Computed values

- Ga4CuRh3 (#139): DFT (r2SCAN) density of states within about 0.2 eV of the Fermi level 0.282 states/eV per atom, shear modulus (Hill average) 61.36 GPa, Young's modulus (Hill average) 164.8 GPa, elastic constant C11 255.0 GPa, elastic constant C12 125.6 GPa, elastic constant C13 153.9 GPa
- Sc4ZnC2Bi (#187): DFT (r2SCAN) density of states within about 0.2 eV of the Fermi level 0.556 states/eV per atom
- CuPd2Mg, (110)-oriented film, thickness ~11 Å, Mn replacing the outermost Cu atoms: WC density of states within about 0.2 eV of the Fermi level 0.358 states/eV per atom, largest spin moment on one atom 4.040 μB
- RhNb, (101)-oriented film, thickness ~11 Å, Zr replacing the outermost Nb atoms: DFT (r2SCAN) density of states within about 0.2 eV of the Fermi level 0.795 states/eV per atom
- Co2ZrP2, (100)-oriented film, thickness: approx. 7 Å, indexing: ordered cell: hybrid DFT (HSE06) density of states within about 0.2 eV of the Fermi level 0.299 states/eV per atom, spin polarisation near the Fermi level -6.47 %, largest spin moment on one atom 1.286 μB
- Pd2LaMg2 (#139): optB88-vdW density of states within about 0.2 eV of the Fermi level 0.463 states/eV per atom
- TaSiP (1 0 0) surface (#129), 6.8 Å thick film: DFT (r2SCAN) density of states within about 0.2 eV of the Fermi level 0.416 states/eV per atom
- Cu4MgCa2 (1 0 1) surface (#140), 9.0 Å thick film: hybrid DFT (HSE06) density of states within about 0.2 eV of the Fermi level 0.408 states/eV per atom
- PdScSi, (11-20)-oriented film, slab thickness of about 11 Å, indexed in the ordered cell, Pd atoms nearest the surface replaced with Au: hybrid DFT (HSE06) density of states within about 0.2 eV of the Fermi level 0.391 states/eV per atom
- IrRhZn4Si2 (P-6m2), (11-20) surface, 8.1 Å film: HISS density of states within about 0.2 eV of the Fermi level 0.189 states/eV per atom
- Cd2Dy (#191): PBEsol+U+SOC density of states within about 0.2 eV of the Fermi level 0.689 states/eV per atom, largest spin moment on one atom 5.011 μB, largest orbital moment on one atom, in size 2.791 μB
- AlB2-type TaB2 (P6/mmm): WC density of states within about 0.2 eV of the Fermi level 0.336 states/eV per atom, mean Fermi velocity 8.729 10⁵ m/s
- Ti3InS6 (R-3), (11-20) surface, 8.7 Å film: r2SCAN+D3(BJ)-ATM (remark: doubtful) density of states within about 0.2 eV of the Fermi level 0.440 states/eV per atom
- B1 USb (0 0 1) surface, 9.1 Å thick film: DFT (r2SCAN) density of states within about 0.2 eV of the Fermi level 1.336 states/eV per atom, spin polarisation near the Fermi level 86.45 %, largest spin moment on one atom 2.785 μB
- InAu, (001)-oriented film, thickness ~13 Å, Pd replacing the outermost In atoms: HISS+SOC (remark: doubtful) density of states within about 0.2 eV of the Fermi level 0.224 states/eV per atom
- Ca2Ag (Pnma), (110) surface, 5.3 Å film: hybrid DFT (HSE06) (remark: doubtful) density of states within about 0.2 eV of the Fermi level 0.577 states/eV per atom
- Cu4Ta5Ge4 (1 0 1) surface (#87), 10.3 Å thick film: DFT (r2SCAN) density of states within about 0.2 eV of the Fermi level 0.431 states/eV per atom
- Al4CuRu, (100)-oriented film, ca. 12 Å thick: DFT (r2SCAN) (remark: doubtful) density of states within about 0.2 eV of the Fermi level 0.371 states/eV per atom
- Pt2Cu5Ge (Pbam), (100) surface, 10.5 Å film: HSEsol density of states within about 0.2 eV of the Fermi level 0.229 states/eV per atom
- V2Ti3N4 (0 0 1) surface (#12), 6.2 Å thick film: hybrid DFT (HSE06) density of states within about 0.2 eV of the Fermi level 0.401 states/eV per atom
- Pd2AsTe (0 1 0) surface (#14), 9.7 Å thick film: hybrid DFT (HSE06) density of states within about 0.2 eV of the Fermi level 0.405 states/eV per atom
- AuRhZr (1 1 0) surface (#107), 12.1 Å thick film: DFT (PBEsol) density of states within about 0.2 eV of the Fermi level 0.647 states/eV per atom
- YScAg4 (Cmmm), (100) surface, 5.1 Å film: HISS density of states within about 0.2 eV of the Fermi level 0.585 states/eV per atom
- InNiY (10-10) surface (#189), 19.1 Å thick film: DFT (PBEsol) density of states within about 0.2 eV of the Fermi level 0.846 states/eV per atom
- Al2IrSc, (001)-oriented film, slab thickness of about 14 Å, indexed in the ordered cell, Al atoms nearest the surface replaced with Tl: HLE17 density of states within about 0.2 eV of the Fermi level 0.694 states/eV per atom
- L12 Pt3Cr (3 1 1) surface (#221), 5.8 Å thick film: DFT (r2SCAN) density of states within about 0.2 eV of the Fermi level 0.915 states/eV per atom, spin polarisation near the Fermi level 35.96 %, largest spin moment on one atom 3.461 μB
- CuAu5 (0 1 0) surface (#38), 7.1 Å thick film: hybrid DFT (HSE06) density of states within about 0.2 eV of the Fermi level 0.221 states/eV per atom
- ZrNiP2 (#129): DFT (PBEsol) density of states within about 0.2 eV of the Fermi level 0.453 states/eV per atom
- CaSr2Ba3 (#65): SG4 density of states within about 0.2 eV of the Fermi level 1.393 states/eV per atom
- NbRh2Al, (110) film, about 8 Å thick, with Cd for the outermost Al: optB88-vdW (remark: doubtful) density of states within about 0.2 eV of the Fermi level 0.709 states/eV per atom
- GaCu2Y3Mg3 (10-10) surface (#189), 12.9 Å thick film: DFT (PBEsol) density of states within about 0.2 eV of the Fermi level 0.761 states/eV per atom
- InPtSr, (001)-oriented film, slab thickness of about 14 Å, indexed in the ordered cell, Pt atoms nearest the surface replaced with Cu: DFT (PBEsol) density of states within about 0.2 eV of the Fermi level 0.556 states/eV per atom